Simulation summary

ZrWN2 (P-6m2, No. 187), H-on-N substitution (H(N)) (next to 2 W and 3 Zr), site fraction 1/16 | HSE | substitution energy E_sub: 0.81 eV
SnGeSi10 (Pmm2, No. 25), As-on-Si substitution (As(Si)) (site 7 of 10), site fraction 1/20 | GGA-PBEsol | substitution energy E_sub: 0.37 eV
BiSb3Te3 (C2/m), S substituting for Te (next to 3 Sb), 1 in 18 | rVV10 | substitution energy E_sub: -0.16 eV
Pt2CuAl (P4/mmm, No. 123), Cd-on-Al substitution (Cd(Al)), site fraction 1/8 | HSE | substitution energy E_sub: 1.98 eV
InGa6P2As5 (Imm2), Al substituting for Ga (site 5 of 6), 1 in 12 | HSE (remark: doubtful: it includes the strain energy of another functional's geometry) | substitution energy E_sub: -0.37 eV
ordered LiCl0.75Br0.25 (Pm-3m, No. 221), Hg-on-Li substitution (Hg(Li)) (next to 6 Cl), site fraction 1/16 | LDA (remark: doubtful: it includes the strain energy of another functional's geometry) | substitution energy E_sub: 4.34 eV
Ca2Ni3ZnSi4 (C222, No. 21), Fe-on-Ni substitution (Fe(Ni)) (4-fold site), site fraction 1/9 | LDA (remark: doubtful: it includes the strain energy of another functional's geometry) | substitution energy E_sub: 0.73 eV
CaIn2Te4 (Cccm, No. 66), Bi-on-Te substitution (Bi(Te)) (site 2 of 2), site fraction 1/16 | HSE (remark: doubtful: it includes the strain energy of another functional's geometry) | substitution energy E_sub: 1.72 eV
Rb2NaScBr6 (I4/m, No. 87), I-on-Br substitution (I(Br)) (2-fold site), site fraction 1/30 | HSE | substitution energy E_sub: 0.66 eV
L12 Pt3Ag, vanadium-on-Ag substitution, site fraction 1/8 | r²SCAN (remark: doubtful) | substitution energy E_sub: -2.30 eV
Pt5GaBi (P4/mmm, No. 123), As-on-Bi substitution (As(Bi)), site fraction 1/4 | GGA-PBEsol | substitution energy E_sub: -0.12 eV
4H-NbSe2 (P-6m2), Cl substituting for Se (site 1 of 4), 1 in 24 | LDA (remark: doubtful: it includes the strain energy of another functional's geometry) | substitution energy E_sub: -1.29 eV
Zr5RuSb3 (P63/mcm), Ge substituting for Sb, 1 in 12 | r²SCAN | substitution energy E_sub: -0.10 eV
LaCuPdSb2 (Cmme, No. 67), Bi-on-Sb substitution (Bi(Sb)) (4-fold site), site fraction 1/12 | GGA-PBEsol | substitution energy E_sub: 0.38 eV
InS (Pnnm, No. 58), Pb-on-In substitution (Pb(In)), site fraction 1/16 | MACE-MPA-0+D3(BJ) (machine-learned potential) (remark: doubtful: it relaxed to a cell whose proportions differ from the given one's by over 8%) | substitution energy E_sub: 0.65 eV
KLiS (P63/mmc, No. 194), Cl-on-S substitution (Cl(S)), site fraction 1/8 | GGA-PBEsol | substitution energy E_sub: 0.88 eV
Ba2CuO3 (Immm, No. 71), Al-on-Cu substitution (Al(Cu)), site fraction 1/5 | r²SCAN | substitution energy E_sub: -3.86 eV
K2SO3 (P-3m1), Cl substituting for O, 1 in 18 | SevenNet-0 (machine-learned potential) | substitution energy E_sub: 1.43 eV
ordered Zn0.25Cd0.75Se (P-43m, No. 215), Hg-on-Zn substitution (Hg(Zn)), site fraction 1/4 | vdW-DF-cx (remark: doubtful: it includes the strain energy of another functional's geometry) | substitution energy E_sub: 0.74 eV
SrPdAuSi2 (I-4m2, No. 119), In-on-Si substitution (In(Si)), site fraction 1/10 | PET-OMat-S (machine-learned potential) | substitution energy E_sub: 0.23 eV
Ca2SnGeSe4 (P2/m, No. 10), Al-on-Ge substitution (Al(Ge)), site fraction 1/4 | r²SCAN | substitution energy E_sub: 0.01 eV
SrHfO3 (Cmcm, No. 63), Rb-on-Sr substitution (Rb(Sr)) (4-fold site), site fraction 1/8 | SevenNet-l3i5+D3(BJ) (machine-learned potential) | substitution energy E_sub: 3.86 eV
NiAs-type BaO, Rb-on-Ba substitution (Rb(Ba)), site fraction 1/18 | r2SCAN+D3(BJ) | substitution energy E_sub: 3.91 eV
BaCu6SeTe6 (P2), Bi substituting for Te (site 2 of 4), 1 in 12 | BEEF-vdW (remark: doubtful: it includes the strain energy of another functional's geometry) | substitution energy E_sub: 0.95 eV
La6CoZn2 (P-62m), Cd substituting for Zn, 1 in 6 | HSE | substitution energy E_sub: -0.19 eV
KTlTe5 (Cm), Hg substituting for Tl, 1 in 4 | BEEF-vdW | substitution energy E_sub: 1.33 eV
GaB2P3 (Cm, No. 8), S-on-P substitution (S(P)) (site 2 of 6), site fraction 1/12 | PET-MAD-S 1.6 (machine-learned potential) | substitution energy E_sub: 0.39 eV
K2ZnSi2O6 (C2221, No. 20), S-on-O substitution (S(O)) (site 4 of 4), site fraction 1/24 | r2SCAN+rVV10 (remark: doubtful: it includes the strain energy of another functional's geometry) | substitution energy E_sub: 2.73 eV
MoSi2-type Ti2Pd (I4/mmm, No. 139), As-on-Pd substitution (As(Pd)), site fraction 1/9 | r²SCAN | substitution energy E_sub: -0.38 eV
Hf5S2Se6Te2 (P3m1, No. 156), As-on-Te substitution (As(Te)) (site 1 of 2), site fraction 1/6 | LDA (remark: doubtful: it includes the strain energy of another functional's geometry) | substitution energy E_sub: 0.96 eV
wurtz-stannite Ag2CdGeS4, vanadium-on-Ag substitution, site fraction 1/8 | r2SCAN+D3(BJ) (remark: doubtful: it includes the strain energy of another functional's geometry) | substitution energy E_sub: 0.19 eV
Pt2Si (P31m, No. 157), Cr-on-Pt substitution (Cr(Pt)) (4-fold site), site fraction 1/18 | SevenNet-l3i5 (machine-learned potential) | substitution energy E_sub: 0.72 eV